Simulation summary

[DFT-r2SCAN] YTi2Co2(100) surface (#139), 8.2 Å slab: mean distance to the closest neighbouring atom = 2.370 Å, film thickness (nucleus to nucleus) = 6.088 Å, shortest interatomic contact = 2.175 Å
[DFT-r2SCAN] CaMg3(10-11) surface (#194), 7.9 Å slab: mean distance to the closest neighbouring atom = 3.155 Å, film thickness (nucleus to nucleus) = 6.812 Å, shortest interatomic contact = 3.054 Å